Simulation summary

formula; symmetry; case; theory; remark; result
reaction Rh(acac)(CO)2* → Rh(CH3C(O)CHC(CH2)O)(CO)2* + H* on Rh(111); -; acac: acetylacetonate; rev-vdW-DF2; -; "d(C–H) at the transition state for the bond being cleaved 1.41 angstrom; abs(ν_imag) at the TS, rigid slab 709 cm^-1; q_ads(TS), net Bader charge -0.38 e; ZPE(TS) − ZPE(reactant state) -0.14 eV"
SiH(NMe2)3 adsorbed on bare bixbyite Y2O3(111); -; molecular adsorbate, areal density 0.52 nm⁻²; HSE06-D3//r²SCAN+rVV10; "not checked against measurements; at best metastable, as a reacted form is lower in r2SCAN+rVV10"; adsorbate binding energy Eb (more negative = stronger binding) -1.88 eV
hcp Co; P63/mmc; Au at a substitutional site; RPBE; -; "local magnetic moment on the solute atom 0.1 μB; ΔM_tot (defective minus pristine cell) -1.7 μB"
elementary step PF3* → PF2* + F* on Si-terminated MoSi2(10-11) (hexagonal phase); -; -; harmonic transition-state theory on rev-vdW-DF2; this method missed its lab check on barriers; "log10 k_fwd (s⁻¹) at 200 °C 8.4; log10 k_fwd (s⁻¹) at 300 °C 9.2; log10 k_fwd (s⁻¹) at 400 °C 9.7; log10 of the reactive sticking coefficient at 300 °C 0.0"
gas-phase reaction between TiF4 and SiCl3 yielding TiF3 and SiCl3F by abstraction; -; -; PBE0-D3(BJ)//ωB97X-D3(BJ); the same calculation in ωB97M-V missed its lab check on activation energies; enthalpy barrier at 298 K with respect to the free reactants on the doublet potential energy surface 30.8 kJ/mol
gas-phase reaction Hf(nPr)(NMe2)3 → HfH(NMe2)3 + propene; -; -; ωB97M(2)//PBE0-D3(BJ); not checked against measurements; HTS − H_reactants at 298 K, single step 137.3 kJ/mol
4H-SiC; P63mc; interstitial O, 4H polytype, charge -2, no free-carrier scattering, 1e20 defects/cm³, averaged over directions; HSE06 (partly with r²SCAN force constants) + T-matrix and Boltzmann transport; "the same calculation in r2SCAN missed its lab check on dopants that give free carriers; the defect's scattering is probably a little low"; "thermal conductivity (lattice part, 200 K) 501 W/m·K; thermal conductivity (lattice part, 400 K) 202 W/m·K; thermal conductivity (lattice part, 600 K) 130 W/m·K"
gaseous Ir(acac)(chd); -; name: (acetylacetonato)(1,3-cyclohexadiene)iridium; binary-encounter-Bethe (BEB) theory on Hartree-Fock orbitals with an ωB97M-V threshold; "not checked against measurements; Hartree-Fock's electronic state may differ from DFT's"; "total electron ionization (EI) cross-section maximum 34.5 Å²; E(σ_max) for electron-impact ionization 78 eV"
gaseous CuCp(thf); -; name: (cyclopentadienyl)(tetrahydrofuran)copper; ωB97M-V without VV10//ωB97X-D3(BJ); -; dipole moment 5.54 D
aqueous SiH2(OH)-SnH3 + OH⁻ reaction (Si–Sn cleavage, SiGeSn cluster model); -; 3 added explicit waters, c(etchant) = 1 mol/L, along the associative path; ωB97M-V/SMD//B3LYP-D4; this method missed its lab check; "free energy of the pre-reaction complex with respect to the isolated reactants at 25 °C -15.8 kJ/mol; Gibbs free energy of the first transition state (Si-O bond formation and H transfer) relative to the separated reactants at 25 °C 37.1 kJ/mol; ΔG(INT1, adduct) at 25 °C relative to separated reactants 8.9 kJ/mol; ΔG‡(TS2) with respect to the separated reactants for Si–Sn bond scission at 25 °C 18.9 kJ/mol; free energy of intermediate 2, with the bond cleaved and a new group on the centre, relative to the isolated reactants at 25 °C -65.5 kJ/mol; Gibbs free energy of TS3 (H transfer) relative to the separated reactants at 25 °C -26.4 kJ/mol"
reaction Ru(acac)2(CO)2* → Ru(acac)2(CO)* + CO* on Ru(0001) precovered with 12.6 Si per nm²; -; 1.59 nm² cell, acac: acetylacetonate; optB88-vdW//rev-vdW-DF2; "the same calculation in rev-vdW-DF2 missed its lab check on clean surfaces' barriers; the layer has a lower arrangement that the search missed; the search may have missed a lower arrangement of the layer; DFT didn't follow the whole path; it binds differently on the clean surface"; transition-state destabilisation relative to the clean surface, both energies referenced to the gas (positive = less stable) 2.56 eV
gas-phase dissociative ionization e⁻ + S(OH)(OiPr) → S(OiPr)⁺ + OH + 2 e⁻; -; -; r²SCAN-D4//ωB97X-D3(BJ); not checked against measurements; 0 K thermochemical threshold energy 11.22 eV